First-principles data

amorphous multicomponent oxide with In, Ga and Zn cations in a mole ratio of 1:4:1, O atom (bonded to 3 Ga; 2.56 Å from the defect) at an O vacancy holding two H (charge 0; as two H on metals; the missing O was bonded to 2 Ga and 1 Zn; nearest metals Ga at 1.8 Å, Ga at 2.4 Å, Zn at 2.6 Å, Ga at 3.0 Å and Ga at 3.6 Å) by DFT-r2SCAN (remark: such values missed their lab check; a learned potential made the glass; includes a lasting rearrangement of the glass) -> ¹⁷O C_Q 4.57 MHz, EFG asymmetry parameter η 0.45
amorphous In-Ga oxide (In:Ga = 1:5), O atom (bonded to 2 In and 1 Ga at 1.84 to 2.23 Å), defect-free, quenched sample 6 by HSE06 on r2SCAN geometries (remark: such values missed their lab check; a learned potential made the glass) -> ¹⁷O C_Q 6.34 MHz